Computed values

[ωB97M-V/SMD//B3LYP-D4] the aqueous cleavage of the Si-N bond of Si(NH2)2(OH)-NH2 (a cluster model of silicon nitride) by H2F3⁻, 3 further explicit waters, etchant at 1 mol/L, associative path (remark: this method missed its lab check): complexation free energy at 25 °C (reactant complex minus separated reactants) = -2.2 kJ/mol, ΔG of TS1 for Si-F bond formation at 25 °C with respect to the separate reactants = 11.0 kJ/mol, Gibbs energy change from the separated reactants to the first intermediate (adduct) at 25 °C = -46.0 kJ/mol, relative free energy at 25 °C of the adduct formed as the second intermediate, with the sum of the isolated reactants set to zero = -44.7 kJ/mol, ΔG_TS2 relative to the free reactants (Si-N breaking, T = 25 °C) = -29.5 kJ/mol, Gibbs energy ΔG of the post-reactive complex relative to the reactants at infinite separation (25 °C) = -99.7 kJ/mol
[DLPNO-CCSD(T)/CBS//B3LYP-D4 plus ωB97M-V/SMD solvation] water-induced Si–H scission in the Si model cluster Si(SiH3)3-H under aqueous conditions, 1 extra explicit H2O, pure water with no added etchant, direct, adduct-free (remark: this method missed its lab check): complexation free energy at 25 °C (reactant complex minus separated reactants) = 22.3 kJ/mol, relative Gibbs free energy of the TS for Si–O formation, Si–H cleavage and 2 H transfers at 25 °C (separated reactants = 0) = 188.8 kJ/mol, Gibbs energy ΔG of the post-reactive complex relative to the reactants at infinite separation (25 °C) = -15.6 kJ/mol
[LC-ωPBE-D3(BJ)/SMD//B3LYP-D4] the aqueous cleavage of the Ge-N bond of GeF3-NH2 (a cluster model of the oxidised surface of a nitride of Ge) by OH⁻, 3 further explicit waters, etchant at 1 mol/L, associative path (remark: this method missed its lab check): complexation free energy at 25 °C (reactant complex minus separated reactants) = 42.3 kJ/mol, ΔG_TS1 referenced to the separate reactants (Ge–O bond making and H transfer, T = 25 °C) = 42.4 kJ/mol, Gibbs energy change from the separated reactants to the first intermediate (adduct) at 25 °C = -89.9 kJ/mol, relative free energy at 25 °C of the adduct formed as the second intermediate, with the sum of the isolated reactants set to zero = -59.5 kJ/mol, G(TS3, 2 H transfers) − ΣG(isolated reactants) at 25 °C = -60.6 kJ/mol, G(INT3, adduct) − G(separated reactants) at 25 °C = -130.7 kJ/mol
[LC-ωPBE-D3(BJ)/SMD//B3LYP-D4] hydrolysis of the Si–Ge bond in the SiGe cluster model Si(GeH3)(OH)F-GeH3 by H2O in aqueous solution, +3 explicit H2O, pure H2O, associative (remark: this method missed its lab check): complexation free energy at 25 °C (reactant complex minus separated reactants) = 9.3 kJ/mol, free energy of TS1 with respect to the isolated reactants at 25 °C (Si–O formation with 2 H transfers) = 57.2 kJ/mol, Gibbs energy change from the separated reactants to the first intermediate (adduct) at 25 °C = 58.4 kJ/mol, ΔG_TS2 relative to the free reactants (Si-Ge breaking, T = 25 °C) = 84.4 kJ/mol, G(INT2) − G(separated reactants) at 25 °C (bond broken, new group on the center) = 59.9 kJ/mol, G(TS3, 2 H transfers) − ΣG(isolated reactants) at 25 °C = 60.6 kJ/mol
[PBE0-D3(BJ)/SMD//B3LYP-D4] OH⁻-mediated Si–N bond scission in the SiCN model cluster SiF3-NHSi(CH3)3 in water, 3 extra explicit H2O, [etchant] = 1 M, associative pathway (remark: this method missed its lab check): complexation free energy at 25 °C (reactant complex minus separated reactants) = 27.4 kJ/mol, ΔG_TS1 referenced to the separate reactants (Si–O bond making and H transfer, T = 25 °C) = 35.8 kJ/mol, Gibbs energy change from the separated reactants to the first intermediate (adduct) at 25 °C = -54.4 kJ/mol, free energy of the hydrogen-transfer transition state TS2 with respect to the isolated reactants at 25 °C = -12.2 kJ/mol, relative free energy at 25 °C of the adduct formed as the second intermediate, with the sum of the isolated reactants set to zero = -17.9 kJ/mol, G(INT3, adduct) − G(separated reactants) at 25 °C = -33.0 kJ/mol
[LC-ωPBE-D3(BJ)/SMD//B3LYP-D4] the aqueous cleavage of the Si-C bond of SiF3-CH2OH (a cluster model of a low-k film, as made or after a plasma) by F⁻, 3 further explicit waters, etchant at 1 mol/L, associative path (remark: this method missed its lab check): complexation free energy at 25 °C (reactant complex minus separated reactants) = 32.7 kJ/mol, Gibbs energy change from the separated reactants to the first intermediate (adduct) at 25 °C = -23.1 kJ/mol, G(TS2) − ΣG(isolated reactants) for the Si–O bond-forming step at 25 °C = 2.3 kJ/mol, relative free energy at 25 °C of the adduct formed as the second intermediate, with the sum of the isolated reactants set to zero = -3.2 kJ/mol, G_rel(TS3) referenced to separated reactants, Si-C bond cleavage plus H transfer, 25 °C = 100.6 kJ/mol, Gibbs energy ΔG of the post-reactive complex relative to the reactants at infinite separation (25 °C) = -127.1 kJ/mol
[ωB97M-V/C-PCM//B3LYP-D4] F⁻-induced scission of the Zr–O bond of ZrF3-OSi(OH)3 (a model cluster for Zr silicate) in water, with 3 extra explicit water molecules and 1 M etchant, route where the new group first attaches to the metal (remark: this method missed its lab check; includes the metal's uptake of water; the metal may hold too few waters; forms with a further bridge, which can be much lower, were left out): complexation free energy at 25 °C (reactant complex minus separated reactants) = -133.2 kJ/mol, ΔG of TS1 for Zr-F bond formation at 25 °C with respect to the separate reactants = -99.6 kJ/mol, Gibbs free energy of the first intermediate (bond intact, new non-water ligand on the metal) relative to the separated reactants at 25 °C = -159.9 kJ/mol, G(TS2, 2 H transfers) − G(separated reactants) at 25 °C = -114.7 kJ/mol, free energy of intermediate 2, with the bond unbroken and a new non-aqua ligand on the metal centre, relative to the isolated reactants at 25 °C = -131.1 kJ/mol, Gibbs energy ΔG of the post-reactive complex relative to the reactants at infinite separation (25 °C) = -138.1 kJ/mol
[r²SCAN-D4/SMD//B3LYP-D4] the aqueous cleavage of the Ge-N bond of GeF3-NHGe(OH)3 (a cluster model of the oxidised surface of a nitride of Ge) by HF2⁻, 3 further explicit waters, etchant at 1 mol/L, associative path (remark: this method missed its lab check): complexation free energy at 25 °C (reactant complex minus separated reactants) = 0.9 kJ/mol, ΔG of TS1 for Ge-O bond formation at 25 °C with respect to the separate reactants = 4.3 kJ/mol, Gibbs energy change from the separated reactants to the first intermediate (adduct) at 25 °C = -41.8 kJ/mol, relative free energy at 25 °C of the adduct formed as the second intermediate, with the sum of the isolated reactants set to zero = -38.8 kJ/mol, G(TS3, 2 H transfers) − ΣG(isolated reactants) at 25 °C = -42.3 kJ/mol, G(INT3, adduct) − G(separated reactants) at 25 °C = -47.2 kJ/mol
[r²SCAN-D4/SMD//B3LYP-D4] aqueous Al-N scission with F⁻ as the etching species (AlCl2(H2O)-NHAl(OH)2(H2O) cluster for AlN), with 3 extra explicit water molecules and 1 M etchant, route where the new group first attaches to the metal (remark: this method missed its lab check; includes the metal's uptake of water; the metal may hold too few waters; forms with a further bridge, which can be much lower, were left out): complexation free energy at 25 °C (reactant complex minus separated reactants) = -27.3 kJ/mol, free energy of TS1 with respect to the isolated reactants at 25 °C (Al–F formation with 2 H transfers) = 2.7 kJ/mol, relative free energy of the pre-cleavage intermediate carrying a new non-aqua ligand on the metal (25 °C, sum of isolated reactants set to zero) = -48.7 kJ/mol, ΔG_TS2 relative to the free reactants (Al-N breaking, T = 25 °C) = 2.7 kJ/mol, Gibbs energy ΔG of the post-reactive complex relative to the reactants at infinite separation (25 °C) = -77.4 kJ/mol
[ωB97M-V/SMD//B3LYP-D4] aqueous-phase scission of the molybdenum–oxygen bond in MoO2(OH)-OMoO2OH (a molecular model for MoO3) by HF, with 3 extra explicit water molecules and 1 M etchant, route where the new group first attaches to the metal (remark: this method missed its lab check; includes the metal's uptake of water; the metal may hold too few waters; forms with a further bridge, which can be much lower, were left out): complexation free energy at 25 °C (reactant complex minus separated reactants) = 12.2 kJ/mol, Gibbs energy of the Mo–O cleavage/H-transfer transition state TS2 at 25 °C relative to the reactants at infinite separation = 12.7 kJ/mol, Gibbs energy ΔG of the post-reactive complex relative to the reactants at infinite separation (25 °C) = 4.6 kJ/mol
[ωB97M-V/SMD//B3LYP-D4] HF2⁻ attack on the Si-O bond of Si(C(CH3)3)(OH)2-OSiH3 in water (cluster model of a low-k dielectric or a silane monolayer), 3 extra explicit H2O, [etchant] = 1 M, associative pathway (remark: this method missed its lab check): complexation free energy at 25 °C (reactant complex minus separated reactants) = 15.6 kJ/mol, ΔG of TS1 for Si-F bond formation at 25 °C with respect to the separate reactants = 70.8 kJ/mol, Gibbs energy of the addition intermediate at 25 °C measured from the isolated reactants = 57.0 kJ/mol, Gibbs energy of the Si–O cleavage/H-transfer transition state TS2 at 25 °C relative to the reactants at infinite separation = 57.2 kJ/mol, Gibbs energy ΔG of the post-reactive complex relative to the reactants at infinite separation (25 °C) = 4.9 kJ/mol
[LC-ωPBE-D3(BJ)/SMD//B3LYP-D4] aqueous oxidation of the Si-Si bond of SiH(OSiH3)(SiH3)-SiH3 (a cluster model of silicon's native oxide) by H2O2 with F⁻, +3 explicit H2O, [preassociated etchant] = 1 M, stepwise oxidation (remark: this method missed its lab check): complexation free energy at 25 °C (reactant complex minus separated reactants) = 25.5 kJ/mol, ΔG_TS1 referenced to the separate reactants (Si–O bond making and H transfer, T = 25 °C) = 47.2 kJ/mol, Gibbs energy of the addition intermediate at 25 °C measured from the isolated reactants = 47.8 kJ/mol, ΔG(TS2) vs. separated reactants (Si–O formation, Si–Si and O–O scission, H transfer, 25 °C) = 100.0 kJ/mol, Gibbs energy ΔG of the post-reactive complex relative to the reactants at infinite separation (25 °C) = -497.6 kJ/mol
[r²SCAN-D4/SMD//B3LYP-D4] the aqueous cleavage of the Si-N bond of SiF3-NHSiF3 (a cluster model of silicon nitride) by HF with H3O⁺, 3 further explicit waters, etchant at 1 mol/L, its parts already together, associative path (remark: this method missed its lab check): complexation free energy at 25 °C (reactant complex minus separated reactants) = 29.3 kJ/mol, Gibbs energy change from the separated reactants to the first intermediate (adduct) at 25 °C = 10.1 kJ/mol, free energy of the hydrogen-transfer transition state TS2 with respect to the isolated reactants at 25 °C = 18.4 kJ/mol, relative free energy at 25 °C of the adduct formed as the second intermediate, with the sum of the isolated reactants set to zero = -0.8 kJ/mol, Gibbs free energy of TS3 (Si-N bond cleavage) relative to the separated reactants at 25 °C = 5.0 kJ/mol
[PBE0-D3(BJ)/SMD//B3LYP-D4] aqueous cleavage of the Ge-Ge bond of GeH-Ge at a corner of a ten-atom cage cut from germanium and capped with H, as on a (111) face (a cluster model of germanium) by HF, dissociative route in 1 M etchant with 3 extra explicit solvent waters (remark: this method missed its lab check): complexation free energy at 25 °C (reactant complex minus separated reactants) = 23.6 kJ/mol, Gibbs energy of the first transition state relative to the separated reactants (Ge-Ge breaks and H transfer, 25 °C) = 178.4 kJ/mol, relative Gibbs free energy of the intermediate at 25 °C (bond broken and not replaced, separated reactants = 0) = 158.2 kJ/mol, G(TS2) − ΣG(isolated reactants) for the Ge–F bond-forming step at 25 °C = 175.4 kJ/mol, Gibbs energy ΔG of the post-reactive complex relative to the reactants at infinite separation (25 °C) = 59.7 kJ/mol
[r²SCAN-D4/SMD//B3LYP-D4] Si–N bond cleavage in water of the SiON model cluster Si(OSiH3)3–NHSiH3 by F⁻ accompanied by NH4⁺, 1 M pre-complexed etchant, +3 explicit H2O, associative route (remark: this method missed its lab check): complexation free energy at 25 °C (reactant complex minus separated reactants) = 30.7 kJ/mol, ΔG of TS1 for Si-F bond formation at 25 °C with respect to the separate reactants = 40.4 kJ/mol, Gibbs energy change from the separated reactants to the first intermediate (adduct) at 25 °C = 18.9 kJ/mol, free energy of the hydrogen-transfer transition state TS2 with respect to the isolated reactants at 25 °C = 43.5 kJ/mol, relative free energy at 25 °C of the adduct formed as the second intermediate, with the sum of the isolated reactants set to zero = 24.2 kJ/mol, Gibbs free energy of TS3 (Si-N bond cleavage) relative to the separated reactants at 25 °C = 48.4 kJ/mol
[r²SCAN-D4/SMD//B3LYP-D4] reaction of H3O⁺(aq) with the HfO2 model cluster Hf(OH)F2-OHf(OH)3 that hydrolyzes the Hf–O bond, hydrolysis in 1 M etchant with 3 extra explicit solvent waters (remark: this method missed its lab check; includes the metal's uptake of water; the metal may hold too few waters; forms with a further bridge, which can be much lower, were left out): complexation free energy at 25 °C (reactant complex minus separated reactants) = -134.4 kJ/mol, free energy change from the separate reactants to the Hf-O bond-breaking transition state at 25 °C = -70.0 kJ/mol, Gibbs energy ΔG of the post-reactive complex relative to the reactants at infinite separation (25 °C) = -99.0 kJ/mol
[r²SCAN-D4/SMD//B3LYP-D4] reaction of H2F3⁻(aq) with the low-k SiOCH model cluster Si(CH3)(OH)2-OSi(OH)3 that cleaves the Si–O bond, 3 extra explicit H2O, [etchant] = 1 M, associative pathway (remark: this method missed its lab check): complexation free energy at 25 °C (reactant complex minus separated reactants) = -12.3 kJ/mol, free energy of TS1 with respect to the isolated reactants at 25 °C (Si–F formation with 2 H transfers) = 49.5 kJ/mol, Gibbs energy change from the separated reactants to the first intermediate (adduct) at 25 °C = 32.5 kJ/mol, relative free energy at 25 °C of the adduct formed as the second intermediate, with the sum of the isolated reactants set to zero = 30.7 kJ/mol, Gibbs free energy of TS3 (Si-O bond cleavage) relative to the separated reactants at 25 °C = 36.2 kJ/mol, Gibbs energy ΔG of the post-reactive complex relative to the reactants at infinite separation (25 °C) = -18.7 kJ/mol
[LC-ωPBE-D3(BJ)/SMD//B3LYP-D4] the aqueous cleavage of the Si-O bond of Si(CH2CH2CF3)(OH)2-OSiH3 (a cluster model of a low-k film or a silane's monolayer) by HF, 3 further explicit waters, etchant at 1 mol/L, associative path (remark: this method missed its lab check): complexation free energy at 25 °C (reactant complex minus separated reactants) = 23.0 kJ/mol, ΔG_TS1 referenced to the separate reactants (Si–F bond making and H transfer, T = 25 °C) = 66.8 kJ/mol, Gibbs energy change from the separated reactants to the first intermediate (adduct) at 25 °C = 60.3 kJ/mol, relative free energy at 25 °C of the adduct formed as the second intermediate, with the sum of the isolated reactants set to zero = 52.9 kJ/mol, Gibbs energy ΔG of the post-reactive complex relative to the reactants at infinite separation (25 °C) = 18.6 kJ/mol
[r²SCAN-D4/SMD//B3LYP-D4] the aqueous cleavage of the Ta-O bond of TaO(OH)2-OTaO(OH)2 (a cluster model of Ta2O5) by F⁻, 1 further explicit water, etchant at 1 mol/L, a path on which the metal first binds the new group (remark: this method missed its lab check; includes the metal's uptake of water; the metal may hold too few waters; with so few waters the separated reactants lie too high, so the etchant seems too reactive; forms with a further bridge, which can be much lower, were left out): complexation free energy at 25 °C (reactant complex minus separated reactants) = -52.1 kJ/mol, relative free energy of the pre-cleavage intermediate carrying a new non-aqua ligand on the metal (25 °C, sum of isolated reactants set to zero) = -106.7 kJ/mol, ΔG_TS2 relative to the free reactants (Ta-O breaking, T = 25 °C) = -62.9 kJ/mol, Gibbs energy ΔG of the post-reactive complex relative to the reactants at infinite separation (25 °C) = -68.2 kJ/mol
[DLPNO-CCSD(T)/CBS//B3LYP-D4 plus ωB97M-V/SMD solvation] aqueous-phase scission of the germanium–silicon bond in GeH2(SiH3)-SiH3 (a molecular model for SiGe) by HF, 2 extra explicit H2O, [etchant] = 1 M, direct route, no adduct (remark: this method missed its lab check): complexation free energy at 25 °C (reactant complex minus separated reactants) = 32.9 kJ/mol, G_rel of the TS (Ge–F formation + Ge–Si scission + 3 H transfers, 25 °C, zero at isolated reactants) = 212.5 kJ/mol, Gibbs energy ΔG of the post-reactive complex relative to the reactants at infinite separation (25 °C) = 31.0 kJ/mol
[ωB97M-V/C-PCM//B3LYP-D4] reaction SiH(SiH3)2-SiH3 + F⁻ (Si-Si cleavage, aqueous, Si cluster model), 6 extra explicit H2O, [etchant] = 1 M, direct route, no adduct (remark: this method missed its lab check): complexation free energy at 25 °C (reactant complex minus separated reactants) = 31.1 kJ/mol, free energy at 25 °C of the bond-cleaved intermediate with a new group on the centre, relative to the isolated reactants = 98.2 kJ/mol, TS2 free energy at 25 °C referenced to infinitely separated reactants (Si-O bond forming, 2 H transfers) = 110.6 kJ/mol, Gibbs energy ΔG of the post-reactive complex relative to the reactants at infinite separation (25 °C) = -23.8 kJ/mol
[r²SCAN-D4/SMD//B3LYP-D4] Si–O bond cleavage in the silicon oxynitride cluster model Si(NH2)(OH)2-OSiH3 by H2F3⁻ in aqueous solution, 3 extra explicit H2O, [etchant] = 1 M, associative pathway (remark: this method missed its lab check): complexation free energy at 25 °C (reactant complex minus separated reactants) = -16.3 kJ/mol, ΔG of TS1 for Si-F bond formation at 25 °C with respect to the separate reactants = 10.4 kJ/mol, Gibbs energy change from the separated reactants to the first intermediate (adduct) at 25 °C = -48.6 kJ/mol, free energy of the second transition state (Si–F bond formation and hydrogen transfer) with respect to the isolated reactants at 25 °C = -7.5 kJ/mol, relative free energy at 25 °C of the adduct formed as the second intermediate, with the sum of the isolated reactants set to zero = -30.9 kJ/mol, ΔG‡ for H transfer via TS3 measured from the separated reactants at 25 °C = -26.2 kJ/mol
[LC-ωPBE-D3(BJ)/SMD//B3LYP-D4] H2O2/HF oxidation of the Ge-Ge bond in Ge(GeH3)3-GeH3, a cluster model of germanium, in water, 3 more explicit waters, c(etchant) = 1 mol/L, etchant preassembled, oxidation in one step (remark: this method missed its lab check): complexation free energy at 25 °C (reactant complex minus separated reactants) = 20.0 kJ/mol, Gibbs energy of the transition state relative to the separated reactants (2 Ge-O bonds form, Ge-Ge breaks, O-O breaks and H transfer, 25 °C) = 192.1 kJ/mol, Gibbs energy ΔG of the post-reactive complex relative to the reactants at infinite separation (25 °C) = -325.8 kJ/mol
[r²SCAN-D4/SMD//B3LYP-D4] aqueous-phase scission of the aluminum–phosphorus bond in AlCl2(H2O)-PH2 (a molecular model for AlP) by H3PO4, with 3 extra explicit water molecules and 1 M etchant, route where the new group first attaches to the metal (remark: this method missed its lab check; includes the metal's uptake of water; the metal may hold too few waters): complexation free energy at 25 °C (reactant complex minus separated reactants) = -8.8 kJ/mol, G(TS1) − G(separated reactants) for H transfer at 25 °C = -6.8 kJ/mol, relative Gibbs free energy of INT1 vs. separated reactants (bond intact, no new non-water group on the metal, 25 °C) = -81.4 kJ/mol, free energy of intermediate 2, with the bond unbroken and a new non-aqua ligand on the metal centre, relative to the isolated reactants at 25 °C = -56.4 kJ/mol, ΔG‡ for H transfer via TS3 measured from the separated reactants at 25 °C = -58.6 kJ/mol, G(INT3) − G(separated reactants) at 25 °C with the bond intact and a new non-water group bound to the metal = -99.7 kJ/mol